## tetragonal In3 N8 Sc3 Y2 (P-4m2, #115), neutral Y-on-In antisite (Y_In) (site 3 of 3), 32-atom supercell, referenced to the pure elements
LDA results
remark: doubtful: it includes the strain energy of another functional's geometry
defect formation energy: -4.54 eV

## orthorhombic Bi2 Hf5 In2 Zr3 (Imm2, #44)
r²SCAN results
average distance between Zr and its 14 nearest neighbours: 3.296 Å

## monoclinic Ge1 Si2 Sn3 (Cm, #8)
GAM results
calculated largest E_g near the Fermi energy: 0.328 eV
calculated energy gap between occupied and unoccupied states: 0.328 eV

## orthorhombic Se1 Te1 (P212121, #19), (010) surface plane, film thickness 6.6 Å
HSEsol results
calculated minimum direct energy gap: 0.974 eV
measured: bulk Se0.5Te0.5 (alloy, P3121): optical gap = 0.75 eV (approximate, nominal composition, optical absorption)

## Ba2AgO6I (R-3), Se substituting for I, 1 in 4
r2SCAN+D3(BJ) results
calculated largest E_g near the Fermi energy: 0.860 eV
calculated energy gap between occupied and unoccupied states: 0.000 eV

## tetragonal Ca1 F1 Se2 Y1 (P4/nmm, #129), (100) surface plane, film thickness 5.9 Å
GGA-PBEsol results
remark: doubtful: the cell's symmetry or starting geometry may have kept it from a lower structure
surface energy per unit area: 0.86 J/m²

## hexagonal Co1 Ga2 Ti6 (P-62m, #189), Mn atom occupying a Ti lattice site (Mn_Ti) (14-fold site), 8.33% Mn doping
HSE results
remark: doubtful
total spin moment per cell: 0.229 μ_B

## tetragonal Au1 K1 Te2 (P4/mbm, #127), (100) surface plane, film thickness 12.1 Å
GGA-PBEsol results
VBM depth below vacuum: 5.04 eV

## cubic Cl6 Fr2 Pt1 (Fm-3m, #225), S atom occupying a Cl lattice site (S_Cl), substituted fraction x = 1/24
HSE03 results
calculated energy gap between occupied and unoccupied states: 1.554 eV
total spin moment per cell: 1 μ_B
largest single-site spin moment (m_max): 0.526 μ_B

## zirconium carbosulfide MAX phase, neutral S vacancy defect (Vac_S), 32-atom supercell, referenced to the pure elements
GGA-PBEsol results
defect formation energy: 4.34 eV

## tetragonal Mn1 Te4 Zn3 (P-42m, #111), Cu atom occupying a Zn lattice site (Cu_Zn) (site 2 of 2), substituted fraction x = 1/12
PBEsol+DMFT results
largest long-lived d-shell local moment in the paramagnetic state: 4.747 μ_B
highest instantaneous on-site magnetic moment of the d electrons: 4.775 μ_B

## monoclinic Al5 Ta1 Zn2 (C2/m, #12), vanadium atom occupying a Ta lattice site, substituted fraction x = 1/4
SevenNet-l3i5 (machine-learned potential) results
energy of substitution: 0.42 eV

## orthorhombic Fe6 Ga6 Hf1 (Immm, #71)
GGA-PBEsol results
DOS within ~0.4 eV of E_F: 0.593 states/eV per atom
spin polarization near the Fermi level: -29.26 %
largest single-site spin moment (m_max): 1.822 μ_B

## σ-nickel pyrophosphate, neutral P vacancy defect (Vac_P), 44-atom supercell, referenced to the pure elements
HSE results
remark: not the ground state; doubtful: it includes the strain energy of another functional's geometry
defect formation energy: 15.93 eV

## Nb2CuCS2 (P3m1), neutral S interstitial, 24-atom cell
r2SCAN+SOC results
DOS within ~0.4 eV of E_F: 0.245 states/eV per atom

## hexagonal Ce1 Pd1 Sb1 (P63/mmc, #194)
r2SCAN+SOC results
magnetic moment: 0.33 μB/atom
measured: Ce1 Pd1 Sb1 (phase not stated): saturation moment per atom = 0.4 μB

## Pt3Al (Pm-3m), Ga substituting for Pt, 1 in 24
AM05 results
remark: doubtful: it includes the strain energy of another functional's geometry
energy of substitution: -0.84 eV

## tetragonal Au1 Mg1 Sb1 (I-4m2, #119), neutral Mg vacancy defect (Vac_Mg), 24-atom supercell at -2% equibiaxial strain parallel to (001), pure elements as reservoirs
GGA-PBEsol results
defect formation energy: 0.81 eV

## monoclinic Al2 Ge1 O9 Ti2 (C2/m, #12), N atom occupying an O lattice site (N_O) (site 1 of 7), substituted fraction x = 1/18
GGA-PBEsol results
calculated energy gap between occupied and unoccupied states: 0.841 eV

## hexagonal Co5 Cu1 (P-6m2, #187), (11-20) surface plane, film thickness 6.2 Å
HSE results
remark: doubtful: the run may have ended in a false, metastable or unconverged electronic or spin state
DOS within ~0.2 eV of E_F: 0.194 states/eV per atom
spin polarization near the Fermi level: 13.13 %
largest single-site spin moment (m_max): 2.157 μ_B

## cubic Au5 Y1 (F-43m, #216)
SevenNet-l3i5 (machine-learned potential) results
B_0: 122 GPa

## Fe4CoNi2 (Fmm2)
GGA-PBEsol results
magnetic moment: 1.80 μB/atom

## orthorhombic Co2 Cu2 Fe2 Ge1 Sn3 (Pmm2, #25)
r²SCAN results
DOS within ~0.4 eV of E_F: 0.601 states/eV per atom
spin polarization near the Fermi level: -27.04 %
largest single-site spin moment (m_max): 2.655 μ_B

## trigonal Ba3 Mn1 O9 Ti2 (P-3m1, #164), neutral Ti-on-Ba antisite (Ti_Ba) (site 1 of 2), 45 atoms/cell
GGA-PBEsol results
remark: doubtful: the moment doesn't fit the electron count, so bands are partly filled on this k-mesh
total spin moment per cell: 9.683 μ_B
largest single-site spin moment (m_max): 2.344 μ_B

## InGa2AlP2As2 (Fmm2)
r2SCANh results
enthalpy of mixing ΔH_mix from the Fmm2 end members Ga3AlP2As2 and In3AlP2As2: 10.29 meV/atom

## Ca8BiSb5 (I-4)
r2SCAN+SOC results
DOS within ~0.4 eV of E_F: 0.554 states/eV per atom

## Rh4NiZnIn2 (P4/mmm)
GGA-PBEsol results
DOS within ~0.4 eV of E_F: 0.730 states/eV per atom
spin polarization near the Fermi level: -35.66 %
largest single-site spin moment (m_max): 0.892 μ_B

## tetragonal indium germanate (I41/amd, #141), Bi atom occupying an In lattice site (Bi_In), substituted fraction x = 1/8
r²SCAN results
unit-cell edge length a: 6.934 Å
c: 9.807 Å
average distance from the impurity site to the 2 nearest atoms: 2.302 Å
volume change per atom: 1.604 %

## hexagonal C2 In1 Sn1 Ti4 (P-6m2, #187)
r²SCAN results
DOS within ~0.2 eV of E_F: 0.363 states/eV per atom

## Nb2 Ru1, (001) slab, thickness ≈ 10 Å, Al substituted for the outermost Nb
MS0 results
DOS within ~0.2 eV of E_F: 0.458 states/eV per atom

## Hf5Zr2C3N4 (Cm), O substituting for N (site 3 of 4), 1 in 12
r²SCAN results
unit-cell edge length a: 5.631 Å
cell length b: 3.252 Å
c: 18.67 Å
average distance from the impurity site to the 6 nearest atoms: 2.387 Å
volume change per atom: 0.121 %

## trigonal Au2 Co1 Cu3 Sn6 (P3m1, #156), neutral Au vacancy defect (Vac_Au) (next to 1 Co, 1 Cu and 6 Sn), 36 atoms/cell
HISS results
DOS within ~0.4 eV of E_F: 0.325 states/eV per atom